Task: estimate the r²SCAN+rVV10, against HSE06's band edges result for the point defect P_S in alacranite (As8S9) [P2/c].
Answer: defect's donor level, below the conduction-band bottom 1.48 eV, defect's acceptor level, above the valence-band top 1.40 eV and defect's deepest level, from the nearer band edge 0.99 eV